According to DFT-r2SCAN, a (100) film of Hf5C4N (about 11 Å thick ({310} on the underlying cubic axes), with O for the outermost C) has a DOS within ~0.2 eV of E_F of 0.246 states/eV per atom.
At the r2SCAN+rVV10 level, the (100) surface of MgPt2Al in I4/mmm (8.2 Å film) shows a DOS within ~0.2 eV of E_F of 0.355 states/eV per atom.
According to r2SCAN+SOC, the Sc₅ZrRh₄(110) surface in P4/mmm (9.0 Å film) (remark: doubtful) has a DOS within ~0.2 eV of E_F of 0.729 states/eV per atom.
At the DFT-HSE06 level, the LaYPdCu(110) surface in F-43m (5.0 Å film) shows a DOS within ~0.2 eV of E_F of 0.648 states/eV per atom.
According to DFT-HSE06, the Sn₅BiSe₆(010) surface in C2/m (12.4 Å film) has a DOS within ~0.2 eV of E_F of 0.251 states/eV per atom.
At the DFT-r2SCAN level, the (001) surface of Hf2NiC in Cmcm (10.1 Å film) shows a DOS within ~0.2 eV of E_F of 0.526 states/eV per atom.
At the optB88-vdW level, TiSTe in R-3m shows a DOS within ~0.2 eV of E_F of 0.409 states/eV per atom.
According to DFT-r2SCAN, a thin (001)-oriented layer of CrAl₂ (about 12 Å thick, with Mg for the outermost Al) has a DOS within ~0.2 eV of E_F of 0.464 states/eV per atom, a spin polarization P close to the Fermi level of -4.76 % and a largest local magnetic moment (spin contribution) of 3.546 μB.
At the r2SCAN+rVV10 level, the CoNiCuAl₂(11-20) surface in P3m1 (5.9 Å film) shows a DOS within ~0.2 eV of E_F of 0.701 states/eV per atom.
At the DFT-r2SCAN level, the AuAg₅(110) surface in P4/mmm (6.1 Å film) shows a DOS within ~0.2 eV of E_F of 0.300 states/eV per atom.
According to DFT-r2SCAN, a (010) film of Ba2YS3 (about 13 Å thick (on the ordered crystal's own axes), with O for the outermost S) has a DOS within ~0.2 eV of E_F of 0.535 states/eV per atom.
According to HISS, the (001) surface of Ru2CoAl2 in I4/mmm (14.0 Å film) has a DOS within ~0.2 eV of E_F of 0.240 states/eV per atom, a spin polarization P close to the Fermi level of 16.94 % and a largest local magnetic moment (spin contribution) of 2.442 μB.
At the vdW-DF-cx level, the (11-20) surface of Zr2ZnN in R-3m (8.1 Å film) shows a DOS within ~0.2 eV of E_F of 0.645 states/eV per atom.
According to HISS, Zr₆PdSe₂ in P-62m has a DOS within ~0.2 eV of E_F of 0.375 states/eV per atom.
At the LDA (VWN) level, the AuCu3-type UPb₃(111) surface (10.9 Å film) (remark: not the ground state) shows a DOS within ~0.2 eV of E_F of 2.673 states/eV per atom, a spin polarization P close to the Fermi level of 80.03 % and a largest local magnetic moment (spin contribution) of 2.376 μB.
According to DFT-HSE06, SrAu6Si in R-3m has a DOS within ~0.2 eV of E_F of 0.295 states/eV per atom.
According to DFT (LDA), the ScPdGa(001) surface in Pnma (15.0 Å film) has a DOS within ~0.2 eV of E_F of 0.773 states/eV per atom.
At the MS-B86bl level, the Ta₅Fe(101) surface in P4/mmm (12.1 Å film) shows a DOS within ~0.2 eV of E_F of 0.927 states/eV per atom, a spin polarization P close to the Fermi level of -0.67 % and a largest local magnetic moment (spin contribution) of 1.313 μB.
At the DFT-r2SCAN level, the Nb₂WCrC₂(110) surface in P4mm (6.7 Å film) shows a DOS within ~0.2 eV of E_F of 0.545 states/eV per atom.
According to SCAN+rVV10, BaBi₅ in Immm has a DOS within ~0.2 eV of E_F of 0.600 states/eV per atom.
According to optB88-vdW, TaNb₂Mo₃ in Amm2 has a DOS within ~0.2 eV of E_F of 0.646 states/eV per atom.
At the DFT-HSE06 level, the Sc₃P(010) surface in Pnma (12.4 Å film) shows a DOS within ~0.2 eV of E_F of 0.720 states/eV per atom.
At the DFT-r2SCAN level, BaLaBi in I4/mmm shows a DOS within ~0.2 eV of E_F of 1.091 states/eV per atom.
At the HSEsol level, the (110) surface of MoPt3 in Pmmm (6.8 Å film) shows a DOS within ~0.2 eV of E_F of 0.592 states/eV per atom.
According to r2SCAN+SOC, the (100) surface of Ba2Sc2Sb2P in I4/mmm (9.8 Å film) has a DOS within ~0.2 eV of E_F of 0.744 states/eV per atom.
At the HLE17 level, the (001) surface of HfTiN2 in I41/amd (8.7 Å film) (remark: doubtful: the run may have ended in a false, metastable or unconverged electronic or spin state) shows a DOS within ~0.2 eV of E_F of 0.496 states/eV per atom.
At the DFT-r2SCAN level, the NbMoGe₄(110) surface in C2/m (9.3 Å film) shows a DOS within ~0.2 eV of E_F of 0.540 states/eV per atom.
At the DFT-r2SCAN level, the MgZr₂Rh(110) surface in P4mm (4.6 Å film) (remark: doubtful) shows a DOS within ~0.2 eV of E_F of 0.843 states/eV per atom.
According to DFT-r2SCAN, HfNi₂B₂ in I4/mmm has a DOS within ~0.2 eV of E_F of 0.511 states/eV per atom.
At the v2-sregTM level, the CaRhSb₂(100) surface in P4/nmm (8.6 Å film) (remark: doubtful) shows a DOS within ~0.2 eV of E_F of 0.293 states/eV per atom.
According to DFT-PBEsol, the Zr₂Co₂Al(100) surface in P4/mbm (3.4 Å film) has a DOS within ~0.2 eV of E_F of 0.630 states/eV per atom.
According to DFT-HSE06, the (100) surface of CaAuZn3 in I4mm (4.1 Å film) (remark: doubtful) has a DOS within ~0.2 eV of E_F of 0.395 states/eV per atom.